[r2SCAN+rVV10] Ca2MgSb2 (Cmc21), at 300 K: lattice thermal conductivity = 1.9 W/(m K), isotopically pure lattice thermal conductivity = 1.9 W/(m K), lattice thermal conductivity in 100 nm grains = 1.3 W/(m K), lattice thermal diffusivity = 1.4 mm²/s, isochoric heat capacity = 1.33 MJ/(m³ K), heat capacity weighted anharmonic linewidth percent of frequency = 2.4
[r2SCAN + SOC] monoclinic K2Sn2S5 (C2/c, no. 15): undoped conductivity over relaxation time (900 K) = 8.1e-05 ×10¹⁸ per Ω m s
[r2SCAN meta-GGA] monoclinic Lu2Si2O7 (lutetium pyrosilicate) (P2_1/c, no. 14): highest phonon frequency = 1177 cm-1, highest longitudinal phonon frequency at gamma = 1177 cm-1, mean phonon frequency = 449 cm-1, Debye temperature of the mean phonon frequency = 862 K, widest phonon gap = 155 cm-1, zero point energy = 83.5 meV/atom
[r2SCAN+rVV10] hexagonal SrIn2P2 (P6_3/mmc, no. 194), at 600 kelvin: cubic forces at classical thermal displacements percent of harmonic = 26, four phonon percent of heat carrying phonons scattering = 12, tunnelling percent of conductivity = 3